Within DFT-PBEsol, Pt₄MgGa₅ in Cm (uniaxially strained by -1% along [001]) is found to have an electronic DOS in a window of about ±0.2 eV centered on the Fermi energy of 0.257 states/eV per atom, a strain energy per atom of 0.670 meV per atom and an applied uniaxial stress (σ > 0 for tension) of -1.276 GPa.
Within rSCAN, K₃RbPbP₂ in R3m is found to have an electronic DOS in a window of about ±0.2 eV centered on the Fermi energy of 1.029 states/eV per atom.
Ga₂AlAs₂Bi in P3m1 was studied in WC, where its volume equals 25.7 Å³/atom.
C₃₄H₁₆ in P2₁/c was studied in HSE06+D3, where its cell length a equals 11.52 Å, its unit-cell parameter b equals 5.158 Å, its cell parameter along the c axis equals 15.71 Å, its mass density equals 1.511 g/cm3, its average distance from each atom to its closest neighbor equals 1.197 Å and its conventional unit-cell parameter β equals 89.69 degrees.
Sc4AsSe3 in Cmmm (-1.5% uniaxial strain along [010]) was studied in SevenNet-l3i5 (machine-learned potential), where its volume equals 20.4 Å³/atom.
RbLiWO4 in P31c was studied in DFT-HSE06, where its calculated lowest direct bandgap equals 6.219 eV.
Within DFT-HSE06, dipotassium ditelluride in Pbam is found to have a calculated E_gap of 1.49 eV.
NbMoAl₆ in P4/mmm was studied in rVV10, where its volume equals 15.6 Å³/atom.
Sc6AlN7 in I4/mmm (at 4.5 GPa) was studied in DFT-r2SCAN, where its cell length a equals 3.141 Å, its cell parameter along the c axis equals 30.84 Å, its mass density equals 4.309 g/cm3, its average distance from each atom to its closest neighbor equals 2.155 Å, its shortest bond length from Sc to its first coordination sphere equals 2.090 Å and its longest Sc–X distance (X = first-shell neighbor) equals 2.291 Å.
L10 TiIr was studied in PBEsol+DMFT, where its largest lasting magnetic moment of any d shell in the paramagnetic regime equals 0.129 Bohr magnetons, its max. d-shell μ_inst equals 1.573 Bohr magnetons and its quasiparticle mass enhancement 1/Z equals 1.126.
Within PBEsol+SOC, U3Si in Pm-3m is found to have a formation energy of -0.22 eV atom⁻¹. Experimentally, U3Si (I4/mcm) has a formation enthalpy of -22 kcal/mol (298 K).
Within PET-OMat-S (machine-learned potential), SrCaZrVO₆ in F4̄3m is found to have a volume of 12.9 Å³/atom.
Within DFT-PBEsol, Ag8Al in C2/m (remark: doubtful) is found to have an average distance from each atom to its closest neighbor of 2.812 Å, a cell length a of 9.431 Å, a unit-cell parameter b of 8.546 Å and an average Ag-site bond length (12 nearest neighbors) of 2.860 Å.
WV₂S₄Se₂ in P3m1 was studied in BEEF-vdW, where its electronic DOS in a window of about ±0.2 eV centered on the Fermi energy equals 0.341 states/eV per atom, its spin polarization near the Fermi level equals -65.19 % and its maximum spin magnetic moment on a single atom equals 0.938 Bohr magnetons.
Within DD-r²SCANH, C₇H₅ClO₂ in P2₁ is found to have a calculated lowest direct bandgap of 4.527 eV.
MgCd₂WN₄ in I4̄2m was studied in DFT-r2SCAN, where its volume equals 14.5 Å³/atom.